Calculated properties

rutile germanium(IV) oxide in P42/mnm, No. 136, substitutional Au on the Ge site, charge -1, spin 1, about D2h symmetry, nucleus: Ge with 6 O at 1.81 to 1.92 Å, 3.47 Å from the atom with the most spin, mean of 4 alike | HSE06 | ⁷³Ge quadrupolar coupling constant: 31.8 MHz | η: 0.42 | spin-up minus spin-down electron count in the atom's Voronoi cell: 0.003 electrons | Ns↑ − Ns↓ in the atom's PAW sphere: 0.002 electrons | p contribution to the site's PAW-sphere spin magnetisation: 0.002 electrons | d-orbital spin population in the atom's PAW sphere: 0.001 electrons